Calculated properties

sulfur-vacancy–hydrogen complex near the interface of amorphous-SiO₂-capped monolayer MoS₂, 1.5 Å inside the MoS₂ monolayer, measured from interface 1 by HSE06+D3(BJ) (remark: one site in one model; a broken-symmetry spin state; not checked against measurements) => binding energy (positive if bound) relative to interstitial H 0.4 Å into the monolayer MoS2 (Fermi level at the CBM of monolayer MoS2) 1.8 eV